Simulation summary

r2SCAN+U run on GaVO3 (P-1) finished: mass per unit volume = 5.15 g/cm³, energy relative to competing phases = 5 meV per atom
r2SCAN run on PtPbBi (P2/m) finished: mass per unit volume = 12.64 g/cm³, energy relative to competing phases = 7 meV per atom, cohesion energy = 3.84 eV/atom, electronic DOS g(EF) = 0.46 per eV per atom
r2SCAN run on Au2BaP4 (Fddd, #70) finished: mass per unit volume = 6.67 g/cm³, energy relative to competing phases = -40 meV per atom, cohesion energy = 3.79 eV/atom
r2SCAN run on TaY3N4 (Cmmm, #65) finished: mass per unit volume = 7.90 g/cm³, energy relative to competing phases = 67 meV per atom, cohesion energy = 6.68 eV/atom, electronic DOS g(EF) = 0.21 per eV per atom
r2SCAN run on Sc12ZrAl3 (P4/mmm) finished: mass per unit volume = 3.28 g/cm³, energy relative to competing phases = 52 meV per atom, cohesion energy = 4.22 eV/atom, electronic DOS g(EF) = 0.84 per eV per atom
r2SCAN run on Sm4BaSi3O12Se (P63, #173) finished: mass per unit volume = 6.18 g/cm³, energy relative to competing phases = 41 meV per atom; vs lab value: Sm4BaSi3O12Se (hexagonal, P63/m): density = 6.287 g/cm³ (single crystal, 153 K, calculated from X-ray cell)
r2SCAN+rVV10 run on 6R-tantalum disulfide finished: mass per unit volume = 7.00 g/cm³, energy relative to competing phases = 6 meV per atom, cohesion energy = 6.03 eV/atom, electronic DOS g(EF) = 0.54 per eV per atom; vs lab value: TaS2 (hexagonal, P63/mmc): density = 6.86 g/cm³; TaS2 (phase not stated): cohesive energy = 5.87 eV per atom
r2SCAN+rVV10 run on HfCuTlS3 (Cmcm, #63) finished: mass per unit volume = 7.18 g/cm³, energy relative to competing phases = -73 meV per atom, cohesion energy = 4.90 eV/atom
r2SCAN+U+rVV10 run on MoZrO4 (P2/c, #13) finished: mass per unit volume = 5.80 g/cm³, energy relative to competing phases = 80 meV per atom
PBEsol run on AgCoHf4 (F-43m, #216) finished: mass per unit volume = 13.00 g/cm³, energy relative to competing phases = 37 meV per atom, electronic DOS g(EF) = 1.22 per eV per atom
r2SCAN run on Ga4HgAs4S (R3m, #160) finished: mass per unit volume = 5.78 g/cm³, energy relative to competing phases = 12 meV per atom, cohesion energy = 3.04 eV/atom
r2SCAN run on Cd2SrP2 (P-3m1, #164) finished: mass per unit volume = 5.18 g/cm³, energy relative to competing phases = -92 meV per atom, cohesion energy = 2.89 eV/atom